1. Zn$_{4}$SnGeSi$_{2}$N$_{8}$ (space group P1): GGA-PBE (remark: doubtful) harmonic mean of the directional hole effective masses 1.032 m₀
2. Al2SeS (space group P-3m1): HSE06@PBE calculated electronic band gap 2.0 eV
3. Ga$_{2}$Al$_{2}$P$_{3}$As (space group R3m), neutral Al monovacancy (VAl) (next to 3 As and 1 P), 32-atom cell: DFT-LDA calculated widest band gap in the vicinity of the Fermi level 0.837 eV, calculated energy separation between the highest filled and lowest empty states 0.000 eV
4. TaTe4 (space group P4/mcc), (100) surface, 13.3 Å film: GGA-PBEsol work function φ 4.8 eV
5. La$_{2}$MnSb$_{4}$ (space group P$\bar{4}$m2), neutral La self-interstitial ($\mathrm{La_{i}}$), 28-atom cell, from the pure elements: r²SCAN defect formation energy 0.2 eV
6. CaGaGeH (space group P3m1), neutral H monovacancy (VH), 36-atom cell, from the pure elements: PET-OMAD-S+D3(BJ) (machine-learned potential) defect formation energy 0.5 eV
7. ScRuP (space group P-62m), neutral Sc-on-Ru antisite, 27-atom cell: GGA-PBE DOS within ~0.4 eV of E$_{F}$ 0.414 states/eV per atom
8. MgZnO$_{2}$ (space group Cmmm), (010) surface plane, 11.8 Å film: GGA-PBEsol work function φ 4.7 eV
9. CaCd$_{3}$ (space group Pm$\bar{3}$m), (111) surface plane, 13.2 Å film: GGA-PBE (remark: doubtful) DOS within ~0.2 eV of E$_{F}$ 0.518 states/eV per atom
10. hcp Ni (space group P6$_{3}$/mmc), (0001) surface plane, 15.9 Å film: GGA-PBE (remark: doubtful: it includes the strain energy of another functional's geometry) surface energy 1.8 J/m2; vs expt.: Ni (Fm-3m): mean surface energy 2.28 J/m² (crystal-vapor)
11. Ga$_{2}$AlAs$_{3}$ (space group Imm2), (010) surface plane, 18.1 Å film: MS2 EA 4.2 eV
12. CoNi$_{2}$RuSi$_{8}$ (space group P4/mmm): GFN1-xTB (tight binding) bulk modulus B$_{0}$ 119 GPa
13. bcc Fe (space group Im$\bar{3}$m), substitutional Zn atom (ZnFe), 6.25% Zn: r²SCAN DOS within ~0.4 eV of E$_{F}$ 0.691 states/eV per atom, DOS spin polarization near E$_{F}$ -56.31 %, cell spin magnetic moment 39.19 Bohr magnetons, largest local spin magnetic moment μ$_{spin}$ 2.735 Bohr magnetons
14. NaAg$_{3}$F$_{4}$ (space group Pm$\bar{3}$m): PET-MAD-S 1.6 (machine-learned potential) mean atomic volume 15 Å^3/atom
15. β-Y$_{2}$Si$_{2}$O$_{7}$, Bi atom occupying a Si lattice site (BiSi), 1 in 6: GGA-PBE cell spin magnetic moment 1 Bohr magnetons, largest local spin magnetic moment μ$_{spin}$ 0.214 Bohr magnetons
16. Mo$_{4}$Se$_{7}$S (space group R3m), atomically thin sheet, 1 layer: PBE+D3(BJ) formation energy -0.6 eV atom⁻¹